formula  system  theory  remark  shift of the vacuum level by the adsorbate (relative to the adsorbate-free surface) [eV]
hydroxylated α-cristobalite SiO2(101) (single silanols, 4.9 OH/nm²)  intact adsorbed (1,5-cyclooctadiene)(ethylcyclopentadienyl)iridium, coverage = 0.61/nm2  r2SCAN on r2SCAN+rVV10 geometries  -  -0.58
(10-10) face of beta-Si3N4 bearing 4.5 NH2 and 4.5 NH species per square nanometre  intact adsorbed Hf(NMe2)4, coverage = 0.76/nm2  r2SCAN on r2SCAN+rVV10 geometries  -  1.02
bare, unpassivated (110) GaAs  intact adsorbed WF6, coverage = 0.74/nm2  r2SCAN on r2SCAN+rVV10 geometries  -  0.48
bare m-ZrO2(-111) surface  intact adsorbed N2O, coverage = 0.75/nm2  r2SCAN on r2SCAN+rVV10 geometries  -  -0.21
hydroxylated hexagonal La2O3(0001), with 10.0 OH per nm²  reacted Cl2 (split into 2 × Cl (on La)), coverage 0.83 per nm²  r2SCAN on r2SCAN+rVV10 geometries  one of several forms of this termination; the surface is metastable, as it has a lower form; other products may be lower  1.26
(0001)-oriented α-Al2O3 with its surface hydroxylated to 15.3 bridging OH per nm²  adsorbed product of the step O-AlMe(OiPr)* + O3 → O-Al(OiPr)(OOOMe)* (earlier: AlMe2(OiPr) monomer binds at O-H and loses Me as CH4), coverage = 0.73/nm2  r2SCAN on r2SCAN+rVV10 geometries  the product may have lower forms  0.46
bare, unpassivated (110) InAs  adsorbed product of the step H2O → OH* + H* (H2O dissociates at a bond to H), coverage = 0.64/nm2  r2SCAN on r2SCAN+rVV10 geometries  the product may have lower forms  0.28
OH- and H-passivated Ge(100)-2×1 (one of each per dimer, OH lining one side of the row and H the other)  reacted hexafluoroacetylacetone (enol) (turned into C5H3F6O3 (with OH from the slab, on Ge)), coverage = 0.78/nm2  r2SCAN on r2SCAN+rVV10 geometries  other products may be lower  0.55
Si(111) surface with each outermost Si atom capped by one H atom  reacted SiH2 (turned into SiH3 (with H from the slab, on Si)), coverage = 0.87/nm2  r2SCAN on r2SCAN+rVV10 geometries  other products may be lower  0.00
amorphous HfO2 with 6.7 OH groups/nm²  intact adsorbed SF4, coverage = 0.84/nm2  r2SCAN on r2SCAN+rVV10 geometries  one small patch, and a learned potential made the glass  0.03
bare, unpassivated (100) MgO  intact adsorbed XeF2, coverage = 0.71/nm2  r2SCAN on r2SCAN+rVV10 geometries  at best metastable, as a reacted form is lower  -0.05
amorphous InGaZnO4 with 6.9 OH per nm²  adsorbed product of the step O-Sn(OMe)3* + H2O → O-Sn(OH)(OMe)2* + MeOH (earlier: Sn(OMe)4 monomer binds at O-H and loses OMe as MeOH), coverage 0.86 per nm²  r2SCAN on r2SCAN+rVV10 geometries  one small patch, and a learned potential made the glass; the surface is metastable, as it has a lower form; the product may have lower forms  0.16